crystal & case & theory & remark & quadrupole coupling C_Q of ¹⁷O [MHz] \\
\hline
amorphous InGaZnO4 & O atom (bonded to 2 In and 1 Ga; 2.50 Å from the defect) at interstitial H (charge -1; as H on metal; nearest metals In at 1.9 Å, In at 2.2 Å, Ga at 2.6 Å, Ga at 2.6 Å and Zn at 2.8 Å) & LAK on r2SCAN geometries & such values missed their lab check; a learned potential made the glass; usually not the lowest form at this charge & 4.30 \\